DFT results

Formula	Space group	System	Functional	Remark	Result
Pd$_{6}$Te	R-3m, no. 166	-	r²SCAN+rVV10	-	net magnetic moment 0.00 μB per atom
(010)-oriented Na$_{3}$AlP$_{2}$ surface	Ibam, no. 72	-	r²SCAN+rVV10	-	surface energy 0.44 J/m²
AgNiF3	Cmcm	-	DFT-r2SCAN	-	shear modulus 24 GPa; Young's modulus 67 GPa
Rb$_{3}$YO$_{3}$	C2/m, no. 12	-	DFT-r2SCAN	-	electronic permittivity by r2SCAN 2.87
Bi$_{4}$MgO$_{8}$	P-1, no. 2	-	DFT-r2SCAN	-	density 8.29 g/cm³; energy above competing phases 89 meV/atom; cohesive energy 3.96 eV/atom
SrZnSnSe$_{4}$	Fdd2, no. 43	neutral zinc vacancy	DFT-r2SCAN	-	change of the net moment by a vacancy 0.00 μB
CeRhIn$_{4}$Sb	P4/mmm, no. 123	-	r²SCAN+rVV10	-	shear modulus 39 GPa; Young's modulus 99 GPa
SmMo6S8	R-3	-	DFT-r2SCAN	-	density 5.91 g/cm³; energy above competing phases -42 meV/atom; states at Fermi level 0.38 per eV per atom
ReZn$_{15}$Sn$_{16}$Sb$_{16}$P$_{16}$	P1, no. 1	-	r²SCAN+rVV10	the magnetic order is undecided	net magnetic moment 0.00 μB per atom
BaAu$_{2}$Zn$_{3}$	C2/m, no. 12	oxygen interstitial defect	DFT-r2SCAN	-	binding energy of one added O atom 3.45 eV; volume that one added O atom takes up 7.3 Å³; change of the cell's net moment with one O atom added 0.00 μB
(01-18)-oriented MnNi$_{4}$Ga$_{3}$ surface	R-3m, no. 166	-	DFT-r2SCAN	-	adsorption energy of H by r2SCAN -0.68 eV; adsorption energy of CO by r2SCAN -1.656 eV; adsorption energy of H less that of CO by r2SCAN 0.97 eV
Cu$_{2}$GeTeS$_{2}$	Imm2, no. 44	-	DFT-HSE06	-	calculated least direct gap 1.27 eV; calculated band gap with spin-orbit coupling 1.07 eV; density 5.10 g/cm³; energy above competing phases 7 meV/atom
MgHf$_{3}$N$_{4}$	Pm-3m, no. 221	neutral nitrogen vacancy	DFT-r2SCAN	-	change of the net moment by a vacancy 0.00 μB
AuPd5Te	#123	-	DFT-r2SCAN	-	formation energy -0.20 eV per atom
(101)-oriented Rh$_{2}$HfGa surface	I4/mmm, no. 139	-	DFT-r2SCAN	-	surface energy 2.30 J/m²
SrRh$_{3}$Sb$_{2}$	C2/m, no. 12	-	DFT-r2SCAN	-	density 8.77 g/cm³; energy above competing phases -3 meV/atom; cohesive energy 4.54 eV/atom; states at Fermi level 0.50 per eV per atom